NiCo₃Rh₈Mo₄ (Cm), -1% biaxial strain in the (010) plane
functional: DFT (r2SCAN)
remark: doubtful
energy relative to the unstrained cell: 4.347 meV/atom
mean in-plane stress, positive in tension: -5.391 GPa

Zn₇CdO₈ (P3m1), +2% biaxial strain in the (11-20) plane, other dimensions held
functional: MACE-MPA-0 (machine-learned potential)
energy relative to the unstrained cell: 8.398 meV/atom
mean in-plane stress, positive in tension: 4.994 GPa

Ta₂SrO₆ (C2/m), +1% biaxial strain in the (100) plane
functional: BEEF-vdW
energy relative to the unstrained cell: 1.540 meV/atom
mean in-plane stress, positive in tension: 1.824 GPa

Sc4C3 (I-43d), -2.4% biaxial strain in the (110) plane
functional: DFT (PBEsol)
energy relative to the unstrained cell: 12.51 meV/atom
mean in-plane stress, positive in tension: -6.591 GPa

Al₆Zn₂Fe (P6̄2m), +1% biaxial strain in the (0001) plane
functional: PET-OMat-S (machine-learned potential)
energy relative to the unstrained cell: 1.472 meV/atom
mean in-plane stress, positive in tension: 1.531 GPa

Hf2ZrTiN4 (C2/m), -2% uniaxial strain along [100]
functional: MACE-MPA-0 (machine-learned potential)
energy relative to the unstrained cell: 4.436 meV/atom
uniaxial stress, positive in tension: -6.243 GPa

HgK₄P₂ (R3̄m), -0.5% biaxial strain in the (11-20) plane
functional: DFT (PBEsol)
energy relative to the unstrained cell: 0.250 meV/atom
mean in-plane stress, positive in tension: -0.208 GPa

PdCo₄Sc₅ (P4/mmm), -3% biaxial strain in the (001) plane, other dimensions held
functional: DFT (r2SCAN)
remark: doubtful
energy relative to the unstrained cell: 27.91 meV/atom

wurtzite-stannite CdCu₂GeS₄ (Pmn2₁), -0.5% biaxial strain in the (010) plane
functional: DFT (r2SCAN)
energy relative to the unstrained cell: 0.469 meV/atom
mean in-plane stress, positive in tension: -0.664 GPa

C₈H₇SbTe₂ (P2₁), -1.5% biaxial strain in the (001) plane, other dimensions held
functional: rVV10
energy relative to the unstrained cell: 1.105 meV/atom
mean in-plane stress, positive in tension: -0.871 GPa

Ni₃CoHf₄Ge₄ (I4̄2m), -2% biaxial strain in the (001) plane
functional: PET-OMat-S (machine-learned potential)
energy relative to the unstrained cell: 7.667 meV/atom
mean in-plane stress, positive in tension: -3.992 GPa

Cu₂Ni₉Fe (P4/mmm), +2.4% uniaxial strain along [001]
functional: EAM (force field)
energy relative to the unstrained cell: 2.362 meV/atom
uniaxial stress, positive in tension: 2.903 GPa

Ge₂SeTe (P2₁/m), +3.38% shear strain between [100] and [010]
functional: r²SCAN+rVV10
energy relative to the unstrained cell: 4.712 meV/atom
shear stress: 1.720 GPa

Mg3NbAu4 (P4/mmm), +2% biaxial strain in the (001) plane, other dimensions held
functional: PET-OMat-S (machine-learned potential)
energy relative to the unstrained cell: 8.322 meV/atom
mean in-plane stress, positive in tension: 3.553 GPa

C (C2/m), +1% uniaxial strain along [100]
functional: MEAM (force field)
remark: doubtful: it relaxed to a cell whose proportions differ from the given one's by over 8%
energy relative to the unstrained cell: 0.466 meV/atom
uniaxial stress, positive in tension: 3.459 GPa

HgCd₃Se₄ (Pm), -2.4% biaxial strain in the (100) plane
functional: PET-MAD-S 1.6 (machine-learned potential)
energy relative to the unstrained cell: 8.400 meV/atom
mean in-plane stress, positive in tension: -1.943 GPa